DFT results

compound, space group, case, functional, polycrystalline longitudinal sound velocity [km s⁻¹], transverse acoustic velocity v_T in polycrystalline form [km s⁻¹], θ_D from elastic constants [K]
Mn3Ga2Si, Cmmm, on the lattice of Mn3Al2Si, r2SCAN meta-GGA, 5.730, 3.276, 464.4